DFT results

DFT (r2SCAN) run on amorphous InGaZnO4 of low density (5.24 g/cm³), O atom (bonded to 2 In and 1 Ga at 1.90 to 2.12 Å), defect-free, quenched sample 4 (remark: such values missed their lab check; a learned potential made the glass) finished: oxygen-17 quadrupolar coupling C_Q = 3.62 MHz, η_Q = 0.60
r2SCAN ΔSCF on r2SCAN+rVV10 geometries run on OH-terminated amorphous SiO2 (4.1 OH nm⁻²), C atom (in a molecule with no bond to the surface; bonded to 2 H, N and C) of intact adsorbed BuNH2, θ = 0.69 nm⁻² (remark: not checked against measurements; one small patch, and a learned potential made the glass; the surface is metastable, as it has a lower form) finished: core-level C 1s binding-energy shift (relative to C bonded to 2 H, N and C in gaseous BuNH2) = 0.10 eV, initial-state part of the C 1s shift (relative to C bonded to 2 H, N and C in gaseous BuNH2) = 0.79 eV, final-state (screening) part of the C 1s shift (relative to C bonded to 2 H, N and C in gaseous BuNH2) = -0.69 eV
PBEsol on r2SCAN+rVV10 geometries run on m-HfO2 (-111) slab in vacuum (P21/c, 5 cation layers), adsorbate density 1 H2O/44 Å² on each face (remark: not checked against measurements) finished: E_form from bulk monoclinic P21/c and free molecular H2O at 0 K = 175.1 meV per cation
RPBE//r2SCAN+rVV10 run on bare Mo(110), reaction tBuCOOH → C5H9O2* + H* (by C-H scission; tBuCOOH = pivalic acid), 1.12 nm² cell (remark: r2SCAN+rVV10 missed its lab check on barriers) finished: activation barrier from the adsorbed state = 1.13 eV, E_TS − E(separated reactants) = 0.82 eV
r2SCAN ΔSCF on r2SCAN+rVV10 geometries run on dimerized Si(100) (2×1) with a monolayer of Cl, one on each dimer atom, O atom (in C7H6O; bonded to C, and to Si of the surface) of reacted benzaldehyde (inserted into a surface Si-Si bond), θ = 0.85 nm⁻² (remark: not checked against measurements; other products may be lower) finished: core-level O 1s binding-energy shift (relative to O bonded to C in gaseous benzaldehyde) = -0.12 eV, initial-state part of the O 1s shift (relative to O bonded to C in gaseous benzaldehyde) = 1.77 eV, final-state (screening) part of the O 1s shift (relative to O bonded to C in gaseous benzaldehyde) = -1.89 eV
harmonic transition-state theory on rev-vdW-DF2 run on reaction cyclo[C(CH2CH3)CH(O)CHCHCHCH]* → PhEt* + O* on Ru(10-11), PhEt: ethylbenzene (remark: this method missed its lab check on barriers) finished: base-10 logarithm of the forward reaction rate constant in s⁻¹ at 200 °C = 8.2, base-10 logarithm of the forward reaction rate constant in s⁻¹ at 300 °C = 9.1, base-10 logarithm of the forward reaction rate constant in s⁻¹ at 400 °C = 9.7, log10(k_rev/s⁻¹) at 300 °C, per site at unit coverages = -2.6